Computed values

formula & symmetry & case & functional & remark & result & lab value \\
\hline
trimethylsilylated α-cristobalite SiO$_2$(101) with 2.4 OSiMe3 and 2.4 OH per nm² & - & etch step (*O)Si(CH3)3 + HF(g) + NH3(g) → (*O)SiF(CH3)2 + CH4(g) + NH3(g) (HF replacing CH3, with NH3 as the proton's relay), 1.63 nm² cell & r2SCAN+rVV10 & this method missed its lab check on barriers; a higher saddle may lie on the way & intrinsic barrier from the adsorbed state 2.13 eV; transition state energy with respect to the separated reactants 0.57 eV; energy barrier of the back reaction from the adsorbed products 3.09 eV & - \\
Si(100)-2×1:H, with a single H on every dimer atom & - & reaction EtOH → OEt* + H* (by O-H scission, opening one of the surface's Si-Si bonds; EtOH = ethanol), 1.18 nm² cell & HSE06-D3(BJ)//r2SCAN+rVV10 & r2SCAN+rVV10 missed its lab check on barriers & transition-state energy relative to the adsorbed state 1.13 eV; E$_{TS}$ relative to the separated reactants 0.80 eV & - \\
the gas-phase dissociation BClI⁺ → BI + Cl⁺ & - & - & ωB97M-V//ωB97X-D3(BJ) & not checked against measurements & dissociation energy D_0 9.73 eV & - \\
the reaction CH2* → CH* + H* on Mo(111) & - & - & optB88-vdW//rev-vdW-DF2 & not checked against measurements & ΔE of reaction with adsorbates at infinite separation -0.43 eV & - \\
LaF$_3$ (bulk) & P-3c1 & etch reaction LaF3(s) + 2 CH3COOH(g) → LaF(CH3COO)2(g) + 2 HF(g) & ωB97M-V//r2SCAN+rVV10 & only r2SCAN+rVV10 has a lab check's verdict & overall reaction energy, normalised to the number of atoms removed 4.34 eV & - \\
the gas-phase dissociation AlCl(OSiMe3) → Al(OSiMe3) + Cl & - & - & CCSD(T)//ωB97X-D3(BJ) & not checked against measurements & dissociation energy at 0 K 2.94 eV & - \\
gaseous 4-MeC6H4NH2 & - & name: 4-methylaniline & binary-encounter-Bethe (BEB) theory on Hartree-Fock orbitals with an ωB97M-V threshold & not checked against measurements & total cross section for ionization by electron impact at 50 eV 16.7 Å²; total cross section for ionization by electron impact at 70 eV 17.7 Å²; total cross section for ionization by electron impact at 100 eV 17.3 Å²; total cross section for ionization by electron impact at 200 eV 13.7 Å²; total cross section for ionization by electron impact at 500 eV 8.06 Å²; total cross section for ionization by electron impact at 1000 eV 4.89 Å² & - \\
beta-palladium hydride & - & - & rev-vdW-DF2 & not checked against measurements; counts from a falsely ferromagnetic state of an element; has imaginary modes & formation free energy at 200 °C including harmonic vibrational contributions, with solid Pd and H$_2$ gas at 1 bar as reference states -0.035 eV per atom; formation free energy at 300 °C including harmonic vibrational contributions, with solid Pd and H$_2$ gas at 1 bar as reference states -0.025 eV per atom; formation free energy at 400 °C including harmonic vibrational contributions, with solid Pd and H$_2$ gas at 1 bar as reference states -0.015 eV per atom & - \\
amorphous InGaZnO$_4$ quenched at 3 K/ps & - & O atom (of a hydroxyl; neighbours Ga at 1.96 Å (which has 5 O), In at 2.40 Å (6 O), In at 2.53 Å (4 O), In at 2.57 Å (6 O); H at 1.026 Å; 1.03 Å from the defect) at interstitial H (charge -1; as a hydroxyl; nearest metals In at 2.3 Å, Ga at 2.5 Å, In at 2.5 Å, Ga at 2.8 Å and Zn at 3.0 Å) & r²SCAN & not checked against measurements; a learned potential made the glass; metals trap two of the electrons, and in HSE06 such forms are almost never as stable as charge +1; without the cell's charged background, about 0.2 eV higher per unit of positive charge; with the core hole its sign may differ & O 1s XPS binding energy shift (initial-state approximation) referenced to the mean of all O sites in the defect-free film 0.49 eV; initial-state O 1s core-level shift (CLS) from the same atom's binding energy in the pristine structure 0.44 eV & - \\
zinc selenide & - & P$_\text{Se}$ defect & r2SCAN with HSE06 band edges + a polaron self-interaction correction & may be too deep; the host's gap may be too narrow; this method missed its lab check & charge-state transition level (0/-1) referenced to the VBM 0.55 eV; charge-state transition level (0/-1) under the CBM 1.88 eV & ZnSe (F-43m): defect level above the valence band 600 meV, or 0.6 eV (for P, deep acceptor level), defect level above the valence band 500 meV (for P, acceptor, deeper of two levels) \\
gaseous InH(SiMe3) & - & name: hydrido(trimethylsilyl)indium & ωB97M-V//ωB97X-D3(BJ) & not checked against measurements & adiabatic IE 5.65 eV & - \\
an O vacancy in a stack of amorphous HfO2 between TiN(111) electrodes with 5.2 more O per nm² & - & 1.3 Å from the electrode's outer plane at interface 1, at a site bonded to 1 Hf + 3 Ti, 8.6×10¹³ per cm² & HSE & one site in one model; the defect moves or rebonds away from this site; run without spin; not checked against measurements & defect formation energy for electrons exchanged with the electrode Fermi level, with respect to O$_2$ molecules 5.39 eV; energy change on transferring O from this site to an interstitial site within the gate metal (negative if favorable) 6.38 eV; oxygen scavenging energy of this site, with the O filling an existing N vacancy of the electrode (negative = favorable) 0.98 eV; energy to move O from this site to the nearer interface (negative if favorable) -0.15 eV & - \\
CHNH$_2$* → NH$_2$* + CH* on Al-terminated θ-CuAl$_2$(001) & - & - & RPBE//rev-vdW-DF2 & not checked against measurements & ΔE of reaction with adsorbates at infinite separation -0.86 eV & - \\
F_O defect in a-In-Ga-Zn-O with a cation ratio of In:Ga:Zn = 4:1:1 & - & at an O site originally bonded to In at 2.12 Å, In at 2.15 Å, In at 2.17 Å, In at 2.20 Å & HISS & a learned potential made the glass; not checked against measurements; one site in one model; includes a lasting rearrangement of the glass & charge-state transition level (+1/-1) under the CBM -0.69 eV & - \\
step *Ru(acac)3 + *O → *Ru(CH$_3$C(O)CHC(CH$_2$)O)(acac)2 + *OH on the (10$\bar{1}$5) facet of ruthenium & - & acac: acetylacetonate & harmonic transition-state theory on r2SCAN+rVV10//rev-vdW-DF2 & the same calculation in rev-vdW-DF2 missed its lab check on barriers & log10 of the site-normalized forward rate constant in s⁻¹ at unit coverages, 200 °C 2.6; log10 of the site-normalized forward rate constant in s⁻¹ at unit coverages, 300 °C 4.1; log10 of the site-normalized forward rate constant in s⁻¹ at unit coverages, 400 °C 5.1; log10(k$_{rev}$/s⁻¹) at 300 °C, per site at unit coverages -0.4 & - \\
loss of H$_2$O from Pt(CO)$_2$(OH$_2$) to give Pt(CO)$_2$ in the gas phase & - & - & B2GP-PLYP-D3(BJ)//ωB97X-D3(BJ) & not checked against measurements & dissociation energy at 0 K 0.12 eV & - \\
shorted MIM structure with ruthenium-terminated RuAl(001) plates and a (001)-oriented P4mm BaTiO$_3$ insulator & - & 16 cation planes thick, ending in TiO2 below and BaO above, CsCl-type RuAl strained to fit the film, abrupt single-domain model, polarized toward the top interface & PBEsol on r2SCAN+rVV10 geometries & the same calculation in HSE06 missed its lab check; the electrode is strained by up to 5.9%; carriers spilled into the film in r2SCAN+rVV10, so barriers and fields reflect a pinned band edge, not the interface & n-type Schottky barrier with polarisation pointing away from the interface 0.44 eV; electron barrier height for polarization directed toward the interface -0.17 eV; hole SBH at the interface on the tail side of the polarization vector 1.36 eV; hole barrier height for polarization directed toward the interface 1.97 eV & - \\
first transition state (TS1) for HF$_2$⁻ attack on SiH(GeH$_3$)(SiH$_3$)-GeH$_3$ (a cluster representing SiGe) leading to Si–Ge bond rupture in water & - & 3 further explicit waters, etchant at 1 mol/L, associative path; at this point: Si-F forms & B3LYP-D4/C-PCM & - & interatomic distance r(Si-Ge) for the bond to the departing group 2.389 Å; absolute value of the imaginary frequency 82 cm-1; bond-forming Si–F distance 2.085 Å; angle between the forming bond and the leaving-group bond 88 ° & - \\
amorphous In-Ga-Zn oxide (In:Ga:Zn = 1:1:4) & - & 13 O atoms (those within 4 Å of the defect) at an O vacancy (charge +2; the missing O was bonded to 1 In, 1 Ga and 2 Zn; nearest metals Ga at 2.0 Å, Zn at 2.1 Å, Zn at 2.6 Å, In at 2.7 Å and Zn at 3.2 Å) & r²SCAN & not checked against measurements; a learned potential made the glass; includes a lasting rearrangement of the glass; without the cell's charged background, about 0.2 eV higher per unit of positive charge & average O 1s XPS binding-energy shift (initial-state approximation, referenced to the same atoms without the defect) 0.15 eV & - \\
post-reactive complex for NH$_3$ + Si(OCH$_3$)(OSiH$_3$)$_3$ → Si(OH)(OSiH$_3$)$_3$ + CH$_3$NH$_2$ (gas phase) & - & singlet; second reactant: a molecular model of a methoxy group; surface modeled: silica & ωB97M-V//ωB97X-D3(BJ) & not checked against measurements & enthalpy change from the free reactants at 298 K -50.8 kJ/mol & - \\
Cl substituting for Co at the Σ3 (112)[1-10] symmetric tilt grain boundary in fluorite CoSi2 & - & one solute atom per 1.04 nm² & r²SCAN & not checked against measurements & energy change on moving the solute from a substitutional site in bulk CoSi$_2$ to the most stable segregation site -0.53 eV & - \\
the reaction hfac* → CF3C(O)CC(CF3)O* + H* on Ir(111) & - & hfac: hexafluoroacetylacetonate & r2SCAN+rVV10//rev-vdW-DF2 & not checked against measurements & ΔE of reaction with adsorbates at infinite separation -0.07 eV & - \\
free pair of neutral zirconium and lutetium atoms & - & lowest electronic state found, spin-unrestricted & scalar-relativistic PBE0 & unlike r2SCAN's & excess of α over β electrons at an interatomic distance of 1.6 Å 1; excess of α over β electrons at an interatomic distance of 2.2 Å 1 & - \\
rutile TiO2 with 2 In for Ti and 1 O vacancy in 12 formula units & - & lowest arrangement found, stress-free, space group Pm, the ideal rutile cell's axes a ≤ b, single domain at 0 K and fixed strain & DFT-LDA & the same calculation in r2SCAN+rVV10 missed its lab check; the rutile cell can't hold a distortion that may lower it; the cell is polar, so this may be a frozen ferroelectric's response; undoped rutile TiO2 comes out much too soft & average total (electronic + ionic) dielectric constant 66.7; a-axis static dielectric constant 47.3; static dielectric tensor component ε$_{bb}$ 47.3; total (ionic + electronic) dielectric constant in the c direction 105 & - \\